{"compound": "epsilon-H2Hf", "method": "r2SCAN", "reflectance (λ = 450 nm) [%]": 46, "reflectance (λ = 550 nm) [%]": 49, "reflectance (λ = 633 nm) [%]": 51, "reflectance (λ = 650 nm) [%]": 52}
{"compound": "Sr2MgAl2", "space_group": "Immm", "method": "r2SCAN", "product of resistivity and electron mean free path along the least favourable axis [×10⁻¹⁶ Ω m²]": 43.3, "current spin polarisation P [%]": 5}
{"compound": "potassium cadmium iridium chloride (KCdIrCl6)", "space_group": "P312, trigonal", "method": "r2SCAN+rVV10", "pressure derivative of the band gap [meV/GPa]": -30.1, "calculated bandgap volume deformation potential αV [eV]": 0.58, "calculated hydrostatic deformation potential of the lowest direct gap (dE/d ln V) [eV]": 0.36, "bulk modulus −V(∂P/∂V) [GPa]": 19.4}
{"compound": "potassium gold tin sulfide (K2Au2SnS4)", "space_group": "P-1, triclinic", "method": "r2SCAN+rVV10", "B/G": 2.39, "longitudinal sound velocity [km/s]": 2.67, "vt [km/s]": 1.38, "mean sound velocity vm [km/s]": 1.55, "Debye temperature [K]": 155, "minimum phonon thermal conductivity [W/m·K]": 0.34}